First-principles data

dried amorphous SiO2 substrate with exposed, strained silicon sites and 1.4 × 10¹⁴ free OH groups per cm², surface O atom (bonded to Si, and to C of the adsorbate; 0.2 Å below the adsorbate-free surface's top heavy atom) beside reacted acetone (inserted into a surface Si-O bond), coverage 0.69 per nm² by r²SCAN+rVV10 (remark: one small patch, and a learned potential made the glass; the surface is metastable, as it has a lower form; other products may be lower) => bond length O-Si 1.61 Å, bond length O-C (to the adsorbate) 1.42 Å